According to r2SCAN meta-GGA, the ordered Ga0.75Al0.25As0.5Sb0.5 (010) surface in Cm (4.2 Å film) has a mean nearest-neighbor separation of 2.455 Å, a geometric slab thickness excluding atomic radii of 2.917 Å and a shortest interatomic distance of 2.392 Å.
At the DFT (PBEsol) level, a (010)-oriented slab of Y3FeAg (about 8 Å thick (on the ordered crystal's own axes), with Cu for the outermost Ag) shows a mean nearest-neighbor separation of 2.583 Å, a separation of the outermost nuclei along the surface normal of 5.836 Å and a nearest-neighbour distance from a substitution site to the rest of the slab of 2.809 Å.
At the r2SCAN meta-GGA level, the Ti3Ni2Si4 (001) surface in C2/m (20.4 Å film) shows a mean nearest-neighbor separation of 2.346 Å, a geometric slab thickness excluding atomic radii of 18.44 Å and a shortest interatomic distance of 2.170 Å.
According to DFT (PBEsol), a (10-10)-oriented slab of GdPt2In (about 8 Å thick, with Dy for the outermost Gd) has a mean nearest-neighbor separation of 2.719 Å, a separation of the outermost nuclei along the surface normal of 6.173 Å and a nearest-neighbour distance from a substitution site to the rest of the slab of 2.818 Å.
According to DFT (PBEsol), the GeSi8C (11-20) surface in R3m (7.4 Å film) has a mean nearest-neighbor separation of 2.204 Å, a geometric slab thickness excluding atomic radii of 6.804 Å and a shortest interatomic distance of 1.816 Å.
According to r2SCAN meta-GGA, the Ti3Ru2Sn3 (10-10) surface in P-62m (12.6 Å film) has a mean nearest-neighbor separation of 2.632 Å, a geometric slab thickness excluding atomic radii of 11.11 Å and a shortest interatomic distance of 2.440 Å.
According to r2SCAN meta-GGA, the (001) surface of MgCo4Ge6 in I-42m (12.9 Å film) has a mean nearest-neighbor separation of 2.350 Å, a geometric slab thickness excluding atomic radii of 12.41 Å and a shortest interatomic distance of 2.227 Å.
At the HSE06 hybrid DFT level, the ordered Mg0.4Cd0.6S0.8Se0.2 (010) surface in Imm2 (8.2 Å film) shows a mean nearest-neighbor separation of 2.458 Å, a geometric slab thickness excluding atomic radii of 6.694 Å and a shortest interatomic distance of 2.377 Å.
According to HSE06 hybrid DFT, the (010) surface of CuGa2AsSe2 in Cmc21 (10.3 Å film) has a mean nearest-neighbor separation of 2.385 Å, a geometric slab thickness excluding atomic radii of 8.656 Å and a shortest interatomic distance of 2.337 Å.
According to DFT (PBEsol), the NaLi2AgI4 (100) surface in I-42m (13.2 Å film) has a mean nearest-neighbor separation of 2.752 Å, a geometric slab thickness excluding atomic radii of 13.10 Å and a shortest interatomic distance of 2.597 Å.
At the r2SCAN meta-GGA level, the MgScHf (100) surface in P4/nmm (11.1 Å film) shows a mean nearest-neighbor separation of 3.067 Å, a geometric slab thickness excluding atomic radii of 9.904 Å and a shortest interatomic distance of 2.936 Å.
At the DFT (PBEsol) level, a (101)-oriented slab of Ti3Ir2Pt (about 11 Å thick ({301} on the underlying tetragonal axes), with Co for the outermost Ir) shows a mean nearest-neighbor separation of 2.551 Å, a separation of the outermost nuclei along the surface normal of 9.614 Å and a nearest-neighbour distance from a substitution site to the rest of the slab of 2.366 Å.
At the r2SCAN meta-GGA level, the Ta5Mo (110) surface in P4/mmm (6.9 Å film) shows a mean nearest-neighbor separation of 2.758 Å, a geometric slab thickness excluding atomic radii of 4.566 Å and a shortest interatomic distance of 2.701 Å.
According to r2SCAN meta-GGA, the LaPd2GaGe (100) surface in P4/nmm (4.3 Å film) has a mean nearest-neighbor separation of 2.554 Å, a geometric slab thickness excluding atomic radii of 2.857 Å and a shortest interatomic distance of 2.457 Å.
At the DFT (PBEsol) level, the Y2CuGe6 (010) surface in Amm2 (8.0 Å film) shows a mean nearest-neighbor separation of 2.538 Å, a geometric slab thickness excluding atomic radii of 6.671 Å and a shortest interatomic distance of 2.336 Å.
According to r2SCAN meta-GGA, the (110) surface of Ta3Mo2 in I4/mmm (6.8 Å film) has a mean nearest-neighbor separation of 2.718 Å, a geometric slab thickness excluding atomic radii of 4.500 Å and a shortest interatomic distance of 2.697 Å.
At the r2SCAN meta-GGA level, the (110) surface of ZrAgZn2 in Fm-3m (6.8 Å film) shows a mean nearest-neighbor separation of 2.732 Å, a geometric slab thickness excluding atomic radii of 4.896 Å and a shortest interatomic distance of 2.688 Å.
According to r2SCAN meta-GGA, the Ti5WZn2 (100) surface in I4/mmm (11.3 Å film) has a mean nearest-neighbor separation of 2.678 Å, a geometric slab thickness excluding atomic radii of 9.202 Å and a shortest interatomic distance of 2.604 Å.
According to r2SCAN meta-GGA, the ZrTi3Nb3 (110) surface in P21/m (7.7 Å film) has a mean nearest-neighbor separation of 2.664 Å, a geometric slab thickness excluding atomic radii of 6.860 Å and a shortest interatomic distance of 2.461 Å.
According to r2SCAN meta-GGA, the Hf2Ta2C3 (001) surface in C2/m (5.3 Å film) has a mean nearest-neighbor separation of 2.149 Å, a geometric slab thickness excluding atomic radii of 3.567 Å and a shortest interatomic distance of 2.046 Å.
According to DFT (PBEsol), the MnFe3Co (010) surface in Imm2 (3.5 Å film) has a mean nearest-neighbor separation of 2.381 Å, a geometric slab thickness excluding atomic radii of 2.226 Å and a shortest interatomic distance of 2.369 Å.
According to HSE06 hybrid DFT, the SrPb2Te3 (11-20) surface in P-3m1 (9.2 Å film) has a mean nearest-neighbor separation of 3.076 Å, a geometric slab thickness excluding atomic radii of 7.226 Å and a shortest interatomic distance of 3.019 Å.
At the DFT (PBEsol) level, the TaMnGe (10-10) surface in P-62m (11.1 Å film) shows a mean nearest-neighbor separation of 2.470 Å, a geometric slab thickness excluding atomic radii of 9.949 Å and a shortest interatomic distance of 2.356 Å.
According to r2SCAN+D3(BJ), a sheet of ZrNbTe4 in C2/m (2 layers) has a mean nearest-neighbor separation of 2.832 Å, a separation of the outermost nuclei along the surface normal of 10.44 Å and an avg. interlayer spacing of 6.783 Å.
At the HSE06 hybrid DFT level, the (110) surface of LaYSc2O6 in Pmn21 (9.3 Å film) shows a mean nearest-neighbor separation of 2.077 Å, a geometric slab thickness excluding atomic radii of 8.983 Å and a shortest interatomic distance of 1.949 Å.
At the r2SCAN meta-GGA level, the TiIr2In (110) surface in P4/mmm (8.4 Å film) shows a mean nearest-neighbor separation of 2.639 Å, a geometric slab thickness excluding atomic radii of 7.066 Å and a shortest interatomic distance of 2.510 Å.
According to r2SCAN meta-GGA, the MgIr2Zn6 (11-20) surface in R-3m (14.6 Å film) has a mean nearest-neighbor separation of 2.488 Å, a geometric slab thickness excluding atomic radii of 13.48 Å and a shortest interatomic distance of 2.378 Å.
At the HSE06 hybrid DFT level, the ordered Rb2S0.5Se0.5 (101) surface in P4/mmm (9.0 Å film) shows a mean nearest-neighbor separation of 3.394 Å, a geometric slab thickness excluding atomic radii of 6.875 Å and a shortest interatomic distance of 3.362 Å.
According to DFT (PBEsol), a (10-11)-oriented slab of Zn4Al (about 10 Å thick ({733} on the underlying cubic axes), with Ag for the outermost Zn) has a mean nearest-neighbor separation of 2.605 Å, a separation of the outermost nuclei along the surface normal of 9.358 Å and a nearest-neighbour distance from a substitution site to the rest of the slab of 2.630 Å.
At the r2SCAN meta-GGA level, the Ta2CN (110) surface in Cmc21 (8.2 Å film) shows a mean nearest-neighbor separation of 2.140 Å, a geometric slab thickness excluding atomic radii of 7.158 Å and a shortest interatomic distance of 2.048 Å.
According to r2SCAN meta-GGA, the (101) surface of TiNb2Mo3 in P4/mmm (12.0 Å film) has a mean nearest-neighbor separation of 2.667 Å, a geometric slab thickness excluding atomic radii of 10.72 Å and a shortest interatomic distance of 2.562 Å.
At the r2SCAN meta-GGA level, the TiV2Ir (110) surface in F-43m (4.3 Å film) shows a mean nearest-neighbor separation of 2.461 Å, a geometric slab thickness excluding atomic radii of 2.411 Å and a shortest interatomic distance of 2.409 Å.